DFT results

ordered Cd0.2Zn0.8Se in I-4m2, no. 119 (uniaxial [001] strain of -3%) was studied in MACE-MPA-0 (machine-learned potential), where its volume equals 24.8 Å³/atom.